Simulation summary

hybrid DFT (HSE06) predicts that Mn16PtCr7O32 [P-1] (remark: the magnetic order is undecided) has a net spin moment of 0.1 Bohr magnetons per atom.

DFT (r2SCAN) predicts that Mg4Mo2O9 [C2/c] has a cell volume per atom of 11 Å³ per atom.